Calculated properties

monoclinic Sn7ZnO8 [Cm, no. 8], +1% [100] uniaxial strain | rev-vdW-DF2 | volume 17 Å³ per atom